DFT results

CsPb2F5 in I4/mmm, -1.6% uniaxial strain along [100] by r2SCAN meta-GGA => wavenumber of the lowest-lying optical phonon at the Brillouin zone centre (negative if imaginary) 52.74 cm-1, relative permittivity εr (electronic contribution, averaged over directions) 3.133, n∞ (orientational average) 1.770
In4AsPBi2 in I-4, +1.5% biaxial strain in the (001) plane by GGA-PBEsol => wavenumber of the lowest-lying optical phonon at the Brillouin zone centre (negative if imaginary) 31.52 cm-1
Be2Sn2PAs3 in C2, -1.5% biaxial strain in the (001) plane by HSE06 hybrid DFT => wavenumber of the lowest-lying optical phonon at the Brillouin zone centre (negative if imaginary) 87.37 cm-1
GaB2P2Sb in P3m1 by PET-OMat-S (machine-learned potential) => wavenumber of the lowest-lying optical phonon at the Brillouin zone centre (negative if imaginary) 83.09 cm-1
Sr2GeO4 in P2_1/m, at p = 6 GPa by GGA-PBEsol => wavenumber of the lowest-lying optical phonon at the Brillouin zone centre (negative if imaginary) 16.34 cm-1, relative permittivity εr (electronic contribution, averaged over directions) 3.471, n∞ (orientational average) 1.863
ω-Nb in P6/mmm, +3% uniaxial strain along [1-100] by GGA-PBEsol => wavenumber of the lowest-lying optical phonon at the Brillouin zone centre (negative if imaginary) -169.4 cm-1
K2LiAlH6 in Fm-3m, at p = 1.5 GPa by DFT-LDA => wavenumber of the lowest-lying optical phonon at the Brillouin zone centre (negative if imaginary) 171.2 cm-1, relative permittivity εr (electronic contribution, averaged over directions) 3.862, n∞ (orientational average) 1.965, optical birefringence (extraordinary minus ordinary) 0.000
Cs2PuCl6 in P-3m1, +2.4% biaxial strain in the (11-20) plane, other dimensions held by r2SCAN meta-GGA (remark: doubtful) => wavenumber of the lowest-lying optical phonon at the Brillouin zone centre (negative if imaginary) -193.9 cm-1
ScCuOTe in P4/nmm by PET-OMat-S (machine-learned potential) => wavenumber of the lowest-lying optical phonon at the Brillouin zone centre (negative if imaginary) 49.96 cm-1
AgAuHgSiSeTe3 in P1 by GGA-PBEsol => wavenumber of the lowest-lying optical phonon at the Brillouin zone centre (negative if imaginary) 13.83 cm-1
Al5As2Sb3 in Imm2 by r2SCAN meta-GGA => wavenumber of the lowest-lying optical phonon at the Brillouin zone centre (negative if imaginary) 60.62 cm-1
Ta2WMo in P4/mmm by EAM (force field) => wavenumber of the lowest-lying optical phonon at the Brillouin zone centre (negative if imaginary) 108.4 cm-1
Pt2Ag2Zn in I4/mmm by GGA-PBEsol => wavenumber of the lowest-lying optical phonon at the Brillouin zone centre (negative if imaginary) 67.01 cm-1
GeBi4Te7 in P-3m1, -2.4% uniaxial strain along [11-20], other dimensions held by rVV10 => wavenumber of the lowest-lying optical phonon at the Brillouin zone centre (negative if imaginary) 11.27 cm-1
La2Br4ICl in Amm2, at p = 4 GPa by r²SCAN+D4 => wavenumber of the lowest-lying optical phonon at the Brillouin zone centre (negative if imaginary) 61.55 cm-1, relative permittivity εr (electronic contribution, averaged over directions) 4.724, n∞ (orientational average) 2.173
Nb2GaC MAX phase in P6_3/mmc, (11-20) in-plane biaxial strain of -1.2% by GGA-PBEsol => wavenumber of the lowest-lying optical phonon at the Brillouin zone centre (negative if imaginary) 86.51 cm-1